{"formula": "orthorhombic Ba2AuSnSe5", "sg": "Cmc2_1, No. 36", "xc": "r²SCAN+rVV10", "electrons per atom (filled shells, Sn 5p)": 2.0, "electrons per atom (filled shells, Se 4p)": 4.9, "band centre from the Fermi level (filled shells, Se 4p) [eV]": -2.08}
{"formula": "tetragonal La2MgInN", "sg": "P4/mmm, No. 123", "xc": "DFT (r2SCAN)", "states at the Fermi level per eV per atom of its element (La 5d)": 0.37, "states at the Fermi level per eV per atom of its element (La 4f)": 0.040, "states at the Fermi level per eV per atom of its element (In 5s)": 0.005, "states at the Fermi level per eV per atom of its element (In 5p)": 0.29, "states at the Fermi level per eV per atom of its element (N 2p)": 0.020}
{"formula": "hexagonal Zr5Pb3O", "sg": "P6_3/mcm, No. 193", "xc": "DFT (r2SCAN)", "unscreened plasma energy of free electrons [eV]": 2.84, "least unscreened plasma energy over polarisations [eV]": 2.04, "lowest plasmon [eV]": 15.45, "sunlight absorbed by an opaque piece [%]": 50, "daylight through a 10 nm film [%]": 25, "width of hyperbolic range [eV]": 0.00}
{"formula": "cubic ZrRuRhAl", "sg": "F-43m, No. 216", "xc": "hybrid DFT (HSE06)", "calculated least direct gap [eV]": 0.23, "calculated band gap with spin-orbit coupling [eV]": 0.18, "calculated least direct gap with spin-orbit coupling [eV]": 0.18}
{"formula": "CuAg2", "sg": "P4/nmm", "xc": "DFT (r2SCAN)", "reflectance (450 nm) [%]": 64, "reflectance (550 nm) [%]": 80, "reflectance (633 nm) [%]": 91, "reflectance (650 nm) [%]": 92}
{"formula": "orthorhombic BaY4Te6", "sg": "Cmcm, No. 63", "xc": "hybrid DFT (HSE06)", "calculated band gap with spin-orbit coupling [eV]": 0.00}
{"formula": "monoclinic VSb(SeO3)4", "sg": "P2_1/c, No. 14", "xc": "DFT (r2SCAN)", "magnetisation [T]": 0.088}
{"formula": "monoclinic tantalum dioxide", "sg": "P2_1/c, No. 14", "xc": "DFT (r2SCAN)", "bulk modulus [GPa]": 254}
{"formula": "CrPt2", "sg": "I4/mmm", "xc": "DFT (r2SCAN)", "shear modulus [GPa]": 109, "Young's modulus [GPa]": 281, "Poisson ratio": 0.29, "density [g/cm³]": 16.8, "hydrostatic bulk modulus [GPa]": 222, "universal anisotropy index": 0.28}
{"formula": "rhombohedral Cu3Mg(OH)6Cl2", "sg": "R-3m, No. 166", "xc": "DFT (r2SCAN)", "nearest neighbours (O–H) [Å]": 0.98, "nearest neighbours (Cu–O) [Å]": 1.98, "nearest neighbours (Mg–O) [Å]": 2.09, "nearest neighbours (H–Cl) [Å]": 2.10}
{"formula": "Ba3AgPuS6", "sg": "R-3c", "xc": "r²SCAN+rVV10", "electrons per atom (filled shells, Ag 4d)": 9.9, "band centre from the valence band top (filled shells, Ag 4d) [eV]": -2.74, "electrons per atom (filled shells, Ba 5p)": 6.0, "band centre from the valence band top (filled shells, Ba 5p) [eV]": -12.15, "electrons per atom (filled shells, Pu 6d)": 2.9, "electrons per atom (filled shells, Pu 5f)": 5.0}
{"formula": "monoclinic Ca2CdSnBr8", "sg": "P2/m, No. 10", "xc": "r²SCAN+rVV10", "hole mass (at 8° from [10−1]) [m_e]": 0.60, "hole mass (along b) [m_e]": 0.90, "hole mass (at 11° from [101]) [m_e]": 4.0}
{"formula": "triclinic C14H14CdN2O5", "sg": "P-1, No. 2", "xc": "r²SCAN+rVV10", "shear modulus [GPa]": 7.8, "Young's modulus [GPa]": 20.5, "Poisson ratio": 0.32, "density [g/cm³]": 1.98, "hydrostatic bulk modulus [GPa]": 14.0, "universal anisotropy index": 8.1}
{"formula": "tetragonal MgIrGa", "sg": "I4mm, No. 107", "xc": "DFT (r2SCAN)", "resistivity times mean free path along worst axis [×10⁻¹⁶ Ω m²]": 26.5}
{"formula": "orthorhombic ordered Hf0.75Zr0.125Ti0.125", "sg": "Amm2, No. 38", "xc": "DFT (r2SCAN)", "unscreened plasma energy of free electrons [eV]": 3.86, "lowest plasmon [eV]": 17.09, "sunlight absorbed by an opaque piece [%]": 41, "daylight through a 10 nm film [%]": 17, "width of hyperbolic range [eV]": 0.00, "mean interband ε2 from 800 to 2500 nm": 34}
{"formula": "tetragonal ordered K0.5Li0.5F", "sg": "P4/nmm, No. 129", "xc": "DFT (r2SCAN)", "distance to the next valence band [eV]": 0.00}